| Formula | Space group | System | expt. | Theory | Remark | Result |
|---|---|---|---|---|---|---|
| Na<sub>2</sub>InH<sub>5</sub> | P4/mmm, tetragonal | - | - | LDA | - | atomic volume 13.7 Å³ per atom |
| ordered Rb<sub>0.8</sub>K<sub>0.2</sub>I | Immm, orthorhombic | - | - | PBEsol | - | ΔE<sub>f</sub> -1.64 eV per atom |
| VNi | Pm-3m, cubic | - | - | r2SCAN | - | magnetic moment per atom 1.22 μB per atom |
| Hg<sub>5</sub>ZnS<sub>3</sub>Se<sub>3</sub> | P3m1, trigonal | - | - | r2SCAN | - | atomic volume 26.7 Å³ per atom |
| FeRu7 | Fm-3m | on the lattice of TiRu7 | - | SOGGA | - | magnetic moment per atom 0.20 μB per atom |
| Ta<sub>6</sub>FeBi<sub>2</sub> | P-62m, hexagonal | keeping the Ta<sub>6</sub>FeSb<sub>2</sub> lattice | - | PBEsol | - | near-Fermi-level density of states (DOS, window half-width ≈ 0.2 eV) 0.622 states/eV per atom |
| MoS<sub>2</sub> | P-6m2, hexagonal | - | MoS2 (molybdenite, P63/mmc): refractive index 4.7 (at 589.3 nm) | rev-vdW-DF2 | - | optical absorption threshold at 10 per micron 1.888 eV; R(589 nm) 42.45 %; refractive index n (λ = 589 nm) 4.644; refractive index n (λ = 193 nm) 1.432; imaginary part of the refractive index at 193 nm 2.199 |
| ordered Mg<sub>0.2</sub>Hg<sub>0.4</sub>Zn<sub>0.4</sub>Se | C222<sub>1</sub>, orthorhombic | - | - | HSE06 | - | theoretical direct band gap 1.171 eV |
| IrRh<sub>2</sub>Pt<sub>12</sub> | I4/m, tetragonal | - | - | r2SCAN | - | atomic volume 15.1 Å³ per atom |
| Nb12WO33 | C2 | +1% biaxial strain in the (100) plane | - | optB88-vdW | - | theoretical direct band gap 2.266 eV |
| Pb2GeMgTe4 | Cmmm | - | - | r2SCAN | doubtful: the gap is so narrow that the bands may be crossed or inverted | theoretical direct band gap 0.959 eV |
| InAl<sub>5</sub>P<sub>3</sub>Sb<sub>3</sub> | P3m1, trigonal | -1.6% (0001) biaxial strain | - | PET-OMat-S (machine-learned potential) | - | atomic volume 25.5 Å³ per atom |
| Cu<sub>2</sub>GeSTe<sub>2</sub> | Imm2, orthorhombic | +1.5% [100]/[010] shear strain | - | HSE06 | - | theoretical bandgap 0.00 eV |
| Rh<sub>4</sub>BiP<sub>3</sub>S<sub>4</sub> | P1, triclinic | ordering with P1 symmetry, 42% of pairs unlike | - | LAK | doubtful: it includes the strain energy of another functional's geometry | ΔE<sub>f</sub> -0.59 eV per atom |
| Sr2MnNbO6 | Fm-3m | - | - | LAK | - | magnetic moment per atom 0.40 μB per atom |
| ScGeTe<sub>4</sub> | Cmc2<sub>1</sub>, orthorhombic | 1.5 GPa | - | LDA | - | near-Fermi-level density of states (DOS, window half-width ≈ 0.4 eV) 0.419 states/eV per atom |
| 33R-SiC | - | 12 GPa | SiC (3C, F-43m) at ambient pressure: smallest direct gap 6.0 eV (298 K) | HSE06 | - | theoretical direct band gap 4.183 eV |
| GaAlSe2 | P-6m2 | - | - | r2SCAN+D3(BJ) | - | directionally averaged hole effective mass (harmonic mean) 0.402 m0; median optical transition energy E<sub>med</sub> 5.453 eV |
| C<sub>20</sub>H<sub>10</sub>N<sub>4</sub>S<sub>2</sub> | P-1, triclinic | 2 GPa | - | r2SCAN+D3(BJ) | - | atomic volume 9.9 Å³ per atom |
| Tl<sub>3</sub>PoF | Pm-3m, cubic | - | - | PET-MAD-S 1.6 (machine-learned potential) | - | min. optical phonon freq. at Γ (imag. as negative) -34.32 cm^-1 |
| NbMoCo10 | P312 | at 1.5 GPa | - | r2SCAN | - | a 4.390 Å; c 8.263 Å; theoretical density 9.370 g cm⁻³; average distance from each atom to its closest neighbor 2.490 Å; mean distance d<sub>avg</sub> of the 12 nearest atoms from the Mo site 2.528 Å |
| PbSiP2 | P3m1 | -1.5% biaxial strain in the (0001) plane | - | optB88-vdW | - | atomic volume 26.5 Å³ per atom |
| LuCo<sub>2</sub>Ga<sub>2</sub> | I4/mmm, tetragonal | - | - | PBEsol | - | atomic volume 15.3 Å³ per atom |
| D019 Ti<sub>3</sub>Sn | - | - | - | PBEsol | - | atomic volume 17.4 Å³ per atom |